coherent epitaxial Co film on Al(110)
functional: r²SCAN+rVV10
remark: this method missed its lab check on wetting; the reference is hcp Co, though this method puts fcc lower
energy to add 2 monolayers together from the unstrained bulk metal, per cell with one atom in each: 0.88 eV